Formula & Symmetry & Method & Remark & E_onset (direct absorption, α = 1/μm) [eV] & Theoretical absorption onset relative to the band gap [eV] & E_onset (direct absorption, α = 10/μm) [eV] & Absorption coefficient at 589 nm from direct transitions [per μm] & Ideal PCE at 0.5 μm absorber thickness (direct transitions only) [%] \\
\hline
(C₆H₈N₄)I₂ & C2/m & r2SCAN+rVV10 shifted to the HSE06 gap & - & 3.83 & 0.01 & 4.15 & 0.00 & 0.2 \\
C₆H₄O₂NCl & P1̄ & r2SCAN+rVV10 shifted to the HSE06 gap & - & 4.22 & 0.14 & 4.42 & 0.00 & 0.0 \\
zircon ErVO₄ & - & r2SCAN shifted to the HSE06 gap & 4f levels left out & 4.84 & 0.36 & 5.24 & 0.00 & 0.0 \\
Na₄CuO₃ & Cc & r2SCAN shifted to the HSE06 gap & - & 2.87 & 0.07 & 4.00 & 0.00 & 5.5 \\
LiAlSeS & Cc & r2SCAN shifted to the HSE06 gap & - & 4.77 & 0.60 & 5.15 & 0.00 & 0.0 \\
C26H24N2NiO2S4 & P-1 & r2SCAN+rVV10 shifted to the HSE06 gap & - & 3.55 & 0.18 & 4.04 & 0.00 & 1.2 \\
NaAgSiF6 & P312 & r2SCAN shifted to the HSE06 gap & - & 6.35 & 1.24 & 8.73 & 0.00 & 0.0 \\
Rb₃Tl₃CoBr₈ & R3̄m & r2SCAN+U+rVV10 shifted to the HSE06 gap & - & 3.55 & 0.06 & 5.01 & 0.00 & 0.9 \\
Rb₅PSe₄Cl₂ & Amm2 & r2SCAN+rVV10 shifted to the HSE06 gap & - & 3.48 & 0.62 & 4.09 & 0.00 & 1.8 \\
CaInUCl₆ & P3̄1c & r2SCAN+U shifted to the HSE06 gap & - & 3.09 & 0.03 & 3.64 & 0.00 & 3.6 \\
Cs₂Hg₂UCl₆ & C2/m & r2SCAN+rVV10 shifted to the HSE06 gap & - & 3.92 & 0.96 & 4.08 & 0.00 & 0.6 \\
NaBi₂Cl₇ & P1̄ & r2SCAN+rVV10 shifted to the HSE06 gap & - & 4.53 & 0.24 & 4.66 & 0.00 & 0.0 \\
Bi₆TiV₂O₁₆ & C2 & r2SCAN shifted to the HSE06 gap & - & 3.95 & 0.48 & 4.39 & 0.00 & 0.8 \\
CsBiBrF₃ & C2/m & r2SCAN shifted to the HSE06 gap + SOC & - & 4.39 & 0.24 & 4.41 & 0.00 & 0.0 \\
NaNF & P21/c & r2SCAN shifted to the HSE06 gap & - & 6.57 & 0.27 & 6.86 & 0.00 & 0.0 \\
NaYAs₂O₇ & C2 & r2SCAN shifted to the HSE06 gap & - & 5.98 & 0.19 & 6.86 & 0.00 & 0.0 \\